First-principles data

| formula | space group | system | theory | remark | result | experimental value |
|---|---|---|---|---|---|---|
| tetragonal Pt2Si | - | applied [100]–[001] shear of +3.38% | WC | - | electronic DOS in a window of about ±0.2 eV centered on the Fermi energy 0.249 states/eV per atom; ⟨vF⟩ 10.44 10⁵ m/s | - |
| K | Im-3m | at 3 GPa | r2SCAN meta-GGA | - | electronic DOS in a window of about ±0.2 eV centered on the Fermi energy 0.629 states/eV per atom; ⟨vF⟩ 8.729 10⁵ m/s; direction-averaged ωp 4.838 eV; direction-averaged ρλ 17.60 10⁻¹⁶ Ω m² | K (Im-3m) at ambient pressure: plasma energy = 3.94 eV (from optical plasma edge, core polarisation neglected) |
| AgSb | P3m1 | - | BLYP | doubtful: it relaxed to a cell whose proportions differ from the given one's by over 8% | electronic DOS in a window of about ±0.2 eV centered on the Fermi energy 0.477 states/eV per atom; ⟨vF⟩ 7.439 10⁵ m/s | - |
| CdSi2 | #164 | - | r2SCAN meta-GGA | - | electronic DOS in a window of about ±0.2 eV centered on the Fermi energy 0.214 states/eV per atom; ⟨vF⟩ 11.65 10⁵ m/s; direction-averaged ωp 6.332 eV; ab-plane unscreened plasma frequency 6.215 eV; c-axis unscreened plasma energy 6.558 eV; direction-averaged ρλ 15.23 10⁻¹⁶ Ω m² | - |